DFT results

a free-standing (-101) film of 8 cation layers cut from monoclinic (P21/c) ZrO2, with 3 × (O added as a peroxide) on each face per 35 Å² cell by one-shot HSE06 on r2SCAN+rVV10 orbitals and geometries (remark: not checked against measurements) -> surface energy σ (mean of both faces, relative to the crystal and free O2 at 0 K) 2.12 J m⁻², relative energy ΔE taking the bulk m-phase (P21/c) and isolated O₂ at 0 K as zero 585.1 meV per cation, adsorption energy per O atom as peroxide, relative to the bare film and O₂ (negative if favorable) 0.554 eV, ionization potential change ΔI compared with the bare slab (bulk valence band top to vacuum level, both faces averaged) 1.67 eV